| crystal | space group | system | theory | conduction band minimum below the vacuum level [eV] |
|---|---|---|---|---|
| MgSnN2 | I-42d | (110) surface, 8.5 Å film | MS1 | 4.16 |
| ordered Ga$_{0.5}$Al$_{0.5}$As | Imm2 | (100)-oriented surface, 9.3 Å thick | r²SCAN+D3(BJ) | 4.77 |
| BiPSc$_2$ | P6$_3$/mmc | (11-20)-oriented surface, 3.8 Å thick | PBEsol | 4.59 |
| CuLaS$_2$ | Pnma | (100)-oriented surface, 14.3 Å thick | HSE06 | 3.00 |
| CdInSSb | R3m | (11-20)-oriented surface, 6.6 Å thick | LDA | 4.27 |
| BaCoCuF$_6$ | C2 | (100)-oriented surface, 8.4 Å thick | r2SCAN | 5.74 |
| CrLaN$_4$Y | P2$_1$/m | (100)-oriented surface, 10.5 Å thick | OFR2 | 3.82 |
| CuGa2AsSe2 | Cmc2_1 | (1 1 0) surface, 11.9 Å film | PBEsol | 4.08 |
| Pb$_2$SSnTe$_2$ | P-3m1 | (11-20)-oriented surface, 8.8 Å thick | PBEsol | 3.84 |
| ordered Hg$_{0.5}$Zn$_{0.5}$O | R-3m | (11-20)-oriented surface, 9.6 Å thick | r²SCAN+D4 | 4.22 |
| LiCl (lithium chloride) | F-43m | (110)-oriented surface, 7.7 Å thick | r2SCAN | 1.27 |
| ordered ZnS$_{0.8}$Te$_{0.2}$ | I-4 | (100)-oriented surface, 4.3 Å thick | PBEsol+D3 | 3.39 |